{"compound": "*CCHCCHCHO → *CCHCCHCO + *H over Ru(0001)", "method": "harmonic transition-state theory on RPBE//rev-vdW-DF2", "base-10 logarithm of the forward reaction rate constant in s⁻¹ at 200 °C": 11.8, "base-10 logarithm of the forward reaction rate constant in s⁻¹ at 300 °C": 12.0, "base-10 logarithm of the forward reaction rate constant in s⁻¹ at 400 °C": 12.1, "base-10 logarithm of the per-site reverse rate constant in s⁻¹ at 300 °C and unit coverages": 8.5}
{"compound": "surface reaction N2H4* → NH2NH* + H* over Rh(111) in the presence of 1.9 adsorbed acac groups per nm²", "system": "1.57 nm² cell, acac: acetylacetonate", "method": "harmonic transition-state theory on optB88-vdW//rev-vdW-DF2", "remark": "the same calculation in rev-vdW-DF2 missed its lab check on clean surfaces' barriers; the barrier may be too high, as the path starts above the reactants' lowest state", "base-10 logarithm of the forward reaction rate constant in s⁻¹ at 200 °C": 2.0, "base-10 logarithm of the forward reaction rate constant in s⁻¹ at 300 °C": 4.1, "base-10 logarithm of the forward reaction rate constant in s⁻¹ at 400 °C": 5.6, "base-10 logarithm of the per-site reverse rate constant in s⁻¹ at 300 °C and unit coverages": 4.3}
{"compound": "reaction NH* + O* → OH* + N* on Si-terminated C54-TiSi2(111)", "method": "harmonic transition-state theory on r2SCAN+rVV10//rev-vdW-DF2", "remark": "the same calculation in rev-vdW-DF2 missed its lab check on barriers", "lg(kf/s⁻¹) at 200 °C, site-normalised, unit coverages": 7.4, "lg(kf/s⁻¹) at 300 °C, site-normalised, unit coverages": 8.4, "lg(kf/s⁻¹) at 400 °C, site-normalised, unit coverages": 9.1, "base-10 logarithm of the per-site reverse rate constant in s⁻¹ at 300 °C and unit coverages": 11.3}
{"compound": "the reaction AlCpCl2* → AlCl2* + (Cp)* on Al/Sc-terminated Al3Sc(111)", "method": "harmonic transition-state theory on optB88-vdW//rev-vdW-DF2", "remark": "the same calculation in rev-vdW-DF2 missed its lab check on barriers; the surface itself rearranges; no saddle, as the path falls straight to the products", "base-10 logarithm of the forward reaction rate constant in s⁻¹ at 200 °C": 11.0, "base-10 logarithm of the forward reaction rate constant in s⁻¹ at 300 °C": 11.2, "base-10 logarithm of the forward reaction rate constant in s⁻¹ at 400 °C": 11.3, "base-10 logarithm of the per-site reverse rate constant in s⁻¹ at 300 °C and unit coverages": 6.1, "log10 of the reaction probability per gas-surface collision at 300 °C": 0.0}
{"compound": "reaction HCHO* → HCO* + H* on Ru/Si-terminated CsCl-type RuSi(110)", "method": "harmonic transition-state theory on optB88-vdW//rev-vdW-DF2", "remark": "the same calculation in rev-vdW-DF2 missed its lab check on barriers", "base-10 logarithm of the forward reaction rate constant in s⁻¹ at 200 °C": 6.7, "base-10 logarithm of the forward reaction rate constant in s⁻¹ at 300 °C": 7.8, "base-10 logarithm of the forward reaction rate constant in s⁻¹ at 400 °C": 8.5, "base-10 logarithm of the per-site reverse rate constant in s⁻¹ at 300 °C and unit coverages": 8.3, "log10 of the reaction probability per gas-surface collision at 300 °C": -1.0}
{"compound": "decomposition of chemisorbed or physisorbed Al(C2H5)3F to surface-bound Al(C2H5)3 and F on Al/Rh-terminated RhAl(110)", "method": "harmonic transition-state theory on optB88-vdW//rev-vdW-DF2", "remark": "the same calculation in rev-vdW-DF2 missed its lab check on barriers; a bond is so stretched that an adsorbate may be little more than its pieces", "base-10 logarithm of the forward reaction rate constant in s⁻¹ at 200 °C": 8.2, "base-10 logarithm of the forward reaction rate constant in s⁻¹ at 300 °C": 9.0, "base-10 logarithm of the forward reaction rate constant in s⁻¹ at 400 °C": 9.6}
{"compound": "reaction MoCl* + H* → Mo* + HCl* on Mo/N-terminated β-Mo2N(001)", "method": "harmonic transition-state theory on r2SCAN+rVV10//rev-vdW-DF2", "remark": "the same calculation in rev-vdW-DF2 missed its lab check on barriers", "lg(kf/s⁻¹) at 200 °C, site-normalised, unit coverages": -18.4, "lg(kf/s⁻¹) at 300 °C, site-normalised, unit coverages": -12.9, "lg(kf/s⁻¹) at 400 °C, site-normalised, unit coverages": -9.1, "base-10 logarithm of the per-site reverse rate constant in s⁻¹ at 300 °C and unit coverages": 9.4}
{"compound": "decomposition of adsorbed IrO(Me-amd) to adsorbed Ir(Me-amd) and adsorbed O on iridium (111)", "system": "Me-amd: N,N'-dimethylacetamidinate", "method": "harmonic transition-state theory on rev-vdW-DF2", "remark": "this method missed its lab check on barriers; the barrier may be far too high, as the path may not begin at the reactant's lowest pose", "base-10 logarithm of the forward reaction rate constant in s⁻¹ at 200 °C": 3.3, "base-10 logarithm of the forward reaction rate constant in s⁻¹ at 300 °C": 5.2, "base-10 logarithm of the forward reaction rate constant in s⁻¹ at 400 °C": 6.6, "base-10 logarithm of the per-site reverse rate constant in s⁻¹ at 300 °C and unit coverages": 6.2}
{"compound": "reaction of adsorbed MoBr2 with adsorbed H to form adsorbed MoBr and adsorbed HBr on the Si-terminated (112) surface of MoSi2 in the tetragonal structure", "method": "harmonic transition-state theory on RPBE//rev-vdW-DF2", "lg(kf/s⁻¹) at 200 °C, site-normalised, unit coverages": -5.4, "lg(kf/s⁻¹) at 300 °C, site-normalised, unit coverages": -2.2, "lg(kf/s⁻¹) at 400 °C, site-normalised, unit coverages": 0.1, "base-10 logarithm of the per-site reverse rate constant in s⁻¹ at 300 °C and unit coverages": 10.4}
{"compound": "bromine transfer from adsorbed SiBr2 to the Si-terminated TiSi(210) surface (b < c < a setting) to form adsorbed SiBr", "method": "harmonic transition-state theory on rev-vdW-DF2", "remark": "this method missed its lab check on barriers", "base-10 logarithm of the forward reaction rate constant in s⁻¹ at 200 °C": 11.5, "base-10 logarithm of the forward reaction rate constant in s⁻¹ at 300 °C": 11.7, "base-10 logarithm of the forward reaction rate constant in s⁻¹ at 400 °C": 11.9, "base-10 logarithm of the per-site reverse rate constant in s⁻¹ at 300 °C and unit coverages": 12.0, "log10 of the reaction probability per gas-surface collision at 300 °C": 0.0}
{"compound": "CH3NH* → CH3* + NH* on Mo(111)", "method": "harmonic transition-state theory on r2SCAN+rVV10//rev-vdW-DF2", "remark": "the same calculation in rev-vdW-DF2 missed its lab check on barriers", "base-10 logarithm of the forward reaction rate constant in s⁻¹ at 200 °C": -3.3, "base-10 logarithm of the forward reaction rate constant in s⁻¹ at 300 °C": -0.4, "base-10 logarithm of the forward reaction rate constant in s⁻¹ at 400 °C": 1.6, "base-10 logarithm of the per-site reverse rate constant in s⁻¹ at 300 °C and unit coverages": -7.3}
{"compound": "surface reaction CH3C(CH3)N_ads → CH3CN_ads + CH3_ads at the N/Ti-terminated (100) surface of TiN", "method": "harmonic transition-state theory on r2SCAN+rVV10//rev-vdW-DF2", "remark": "the same calculation in rev-vdW-DF2 missed its lab check on barriers", "base-10 logarithm of the forward reaction rate constant in s⁻¹ at 200 °C": -2.1, "base-10 logarithm of the forward reaction rate constant in s⁻¹ at 300 °C": 0.5, "base-10 logarithm of the forward reaction rate constant in s⁻¹ at 400 °C": 2.3, "base-10 logarithm of the per-site reverse rate constant in s⁻¹ at 300 °C and unit coverages": 5.0}